DFT results

W2SSe3 (space group P3m1, No. 156) by DFT-LDA => computed smallest direct gap 1.367 eV
beta-gallium(II) sulfide (space group P6_3/mmc, No. 194), (0001) biaxial strain, ε = +1.5% by r2SCAN+D3(BJ) (remark: without LO-TO splitting) => highest zone-center phonon 357 cm⁻¹; vs lab value: unstrained GaS (β, P63/mmc): highest zone-centre phonon = 360.7 cm⁻¹ (293 K, A1g, Raman-active modes, Raman scattering)